Simulation summary

Mn2Cd2SeTe3 [No. 156] by r2SCAN (remark: not the ground state) => net magnetic moment 1.25 μB per atom
Zn2MnBa2As2O2 [No. 139], +1% biaxial strain in the (001) plane, other dimensions held by TM => net magnetic moment 0.54 μB per atom
intermetallic NbNiCo4 [No. 216], on the lattice of NbRhCo4 by TM => net magnetic moment 0.87 μB per atom
V2ZrS5Se [No. 8] by r2SCAN => net magnetic moment 0.24 μB per atom